Calculated properties

- Ti₃Nb₃CN₅ (P3m1): MACE-MPA-0 (machine-learned potential) cell volume per atom 10.4 Å^3/atom
- TaNbAs₂ (Imm2), under biaxial strain of -1.2% in the (001) plane: vdW-DF2 (remark: without LO-TO splitting) highest Γ-point phonon frequency 240 cm⁻¹
- In2GaAlN4 (Amm2), -1% uniaxial strain along [100]: HSE06 cell length a 3.280 Å, length of lattice vector b 6.622 Å, lattice parameter c 9.542 Å, ρ_calc 6.127 g/cc, mean nearest-neighbor separation 1.979 Å, smallest first-neighbour distance of gallium 1.953 Å
- alpha-rhombohedral B, under biaxial strain of +2.4% in the (112̄0) plane: PBEsol directionally averaged hole effective mass (harmonic mean) 0.289 m_e, strain energy per atom 12.07 meV atom⁻¹, direction-averaged in-plane stress σ_ip (positive for tension) 12.55 GPa [measured: unstrained B (β-rhombohedral, R-3m): hole mass = 1.8 m_e]